We ran HSE on PbZr8Ge7O32 [I-4, no. 82] (spin polarisation off) and found that its computed energy band gap is 4.61 eV.
When Mg5Te3Se2 [I-4m2, no. 119] is calculated with r²SCAN, the bulk modulus K is 42 GPa.
We ran HSE06+D3 on CuGaSnS4 [Imma, no. 74] and found that its total magnetic moment per atom is 0.00 Bohr magnetons per atom.
When the point defect F_i in Ag3Hg2In3Te8 [P-4, no. 81] is calculated with a hydrogen-like model (on r²SCAN+rVV10's band mass) (remark: a hydrogen-like estimate), the E_A − E_V is 0.02 eV and the depth of the defect's deepest level from the nearer band edge is 0.02 eV.
When Al2Te2Se [Imm2, no. 44] is calculated with DD-r²SCANH with spin-orbit coupling, the computed energy band gap is 2.99 eV.
We ran r²SCAN on the (0001) surface of Zr4AlN2 [P63/mmc] and found that its surface energy γ is 1.97 J/m².
We ran GGA-PBEsol on the half-Heusler MgCuBi (1 1 1) surface and found that its surface energy γ is 0.88 J/m².
When the BaGa2SiS6 (0 1 0) surface [P1, no. 1] is calculated with r²SCAN, the surface energy γ is 0.41 J/m².
We ran DD-r²SCANH with spin-orbit coupling on Ag2Al2Se3S [C2, no. 5] and found that its lowest direct band-to-band transition energy minus band gap in DD-r2SCANH is 0.00 eV.
When In31GaSe32S16 [Cm] is calculated with HSEsol, the E_f is -0.61 eV/atom.
When PtHf23N12 [Pmm2, no. 25] (spin polarisation off) is calculated with r²SCAN, the computed energy band gap is 0.00 eV.
When α-dinitrogen tetroxide is calculated with r²SCAN+rVV10, the G-modulus is 10 GPa and the Young's modulus E is 23 GPa.